## Cu (Fm-3m), Zr-S pair (Zr on Cu's site and S on Cu's site), 108-site supercell, 3.15 Å apart, on lattice sites 3.57 Å apart, sharing 4 host neighbours
r2SCAN results
remark: this method missed its lab check on indium's pairs in Cu and Ag
binding energy of the complex (positive if association is favoured): -0.092 eV

## CH₃CH₂I* → C₂H₅* + I* on Rh(111) already carrying 9.9 × 10¹⁴ F adatoms/cm², supercell area of 1.01 nm²
RPBE//rev-vdW-DF2 results
remark: any barrier to entering the layer is left out
ETS − E(gas-phase reactant): 0.17 eV

## amorphous In-Zn oxide (In:Zn = 5:1), O atom (bonded to 4 In; 3.28 Å from the defect) at an O vacancy holding one H (charge +1; as H on metal; the missing O was bonded to 1 In and 2 Zn; nearest metals Zn at 1.8 Å, Zn at 1.9 Å, In at 2.0 Å, In at 3.2 Å and In at 3.7 Å)
r2SCAN results
remark: such values missed their lab check; a learned potential made the glass
¹⁷O C_Q: 3.21 MHz
electric field gradient asymmetry parameter: 0.75

## SrZrO₃ perovskite with 2 Ta on Zr sites and 1 strontium vacancy per 8 f.u., 0 K clamped monodomain response, lowest-energy atomic arrangement found, zero-stress geometry in P1, axes apc ≤ bpc ≤ cpc
r2SCAN+rVV10 with PBEsol's Born charges and ε∞ results
remark: this method missed its lab check; the cell is polar, so this may be a frozen ferroelectric's response
lowest principal static k-value: 36.8
intermediate principal component of the diagonalized static dielectric tensor: 42.4
largest principal static dielectric constant: 45.7

## AlH adsorbed on Al/Ru-terminated RuAl(110)
rev-vdW-DF2 results
net charge of the adsorbed species by Bader analysis: 0.74 e
ΔΦ (after minus before adsorption) at one adsorbate per 1.01 nm²: -0.30 eV
highest adsorbate normal-mode frequency (harmonic approximation): 1593 1/cm

## Pd₂Al₃ (#164), suspended (112̄0)-oriented film, 0.63 nm in thickness,, 3-layer slab at 300 K, current in the [0001] direction
PBEsol on rescaled r2SCAN geometries results
remark: not checked against measurements
ballistic conductance per unit width at E − EF = -0.2 eV: 6.25 G₀/nm
ballistic conductance per unit width at E − EF = -0.1 eV: 6.41 G₀/nm
ballistic conductance per unit width at E − EF = +0.1 eV: 5.75 G₀/nm
ballistic conductance per unit width at E − EF = +0.2 eV: 4.93 G₀/nm

## gaseous NbPhCl4, name: tetrachloro(phenyl)niobium
G0W0@ωB97X-D3(BJ)//ωB97X-D3(BJ) results
remark: not checked against measurements
binding energy of occupied level 7, counted from the highest, with levels of like energy grouped: 12.3 eV
binding energy of occupied level 8, counted from the highest, with levels of like energy grouped: 12.7 eV
binding energy of occupied level 9, counted from the highest, with levels of like energy grouped: 12.9 eV
binding energy of occupied level 10, counted from the highest, with levels of like energy grouped: 13.5 eV
binding energy of occupied level 11, counted from the highest, with levels of like energy grouped: 13.5 eV
binding energy of occupied level 12, counted from the highest, with levels of like energy grouped: 13.5 eV

## low-cristobalite SiO₂(101) covered with NH₂ at an areal density of 4.9 nm⁻², C atom (in CHO; bonded to H and O, and to N of the surface) of reacted CO (turned into CH2NO (with NH2 from the slab, on Si)), surface coverage 0.61 nm⁻²
r2SCAN on r2SCAN+rVV10 geometries results
remark: one of several forms of this termination; the surface is metastable, as it has a lower form; other products may be lower
Bader atomic charge q(C) in the electronic ground state: 1.36 e